Computed values

Formula, Symmetry, Method, net spin moment [μB per atom]
CsSrCrUO6, F-43m, hybrid DFT (HSE06), 0.00